* dissociative electron capture by gaseous HfF(OH)₃ to give Hf(OH)₃⁻ and atomic fluorine: r2SCAN-D4//ωB97X-D3(BJ) (remark: not checked against measurements) thermochemical threshold at 0 K 6.55 eV
* gas-phase dissociative ionization e⁻ + Ta(NEt2)3 → Ta(NEt2)2⁺ (rearranged) + NEt2 + 2 e⁻: B2GP-PLYP-D3(BJ)//ωB97X-D3(BJ) (remark: not checked against measurements; a ground state's spin is unsure) thermochemical threshold at 0 K 9.28 eV
* glassy InGaZnO₄, O atom (bonded to 1 Ga and 2 Zn; 3.12 Å from the defect) at an O vacancy (charge 0; the missing O was bonded to 1 Ga and 2 Zn; nearest metals Zn at 1.6 Å, Ga at 1.7 Å, Zn at 1.8 Å, Zn at 2.7 Å and Zn at 3.3 Å): HSE06 on r2SCAN geometries (remark: such values missed their lab check; a learned potential made the glass) NQCC C_Q for ¹⁷O 4.83 MHz
* bare monoclinic-phase HfO₂ (001) substrate, surface O atom (bonded to H and 2 Hf; donating an H bond to Cl; 0.1 Å above the adsorbate-free surface's top heavy atom) beside reacted HCl (split into Cl (on Hf) and H (on O)), coverage 0.95 per nm²: HSE06 ΔSCF on r2SCAN+rVV10 geometries (remark: its lab check passed, but had no case like this; the surface is metastable, as it has a lower form; other products may be lower) O 1s XPS binding energy referred to the vacuum level of the surface before adsorption and calibrated to a single measured peak 537.51 eV, O 1s chemical shift referenced to the substrate's own O 1s line 1.47 eV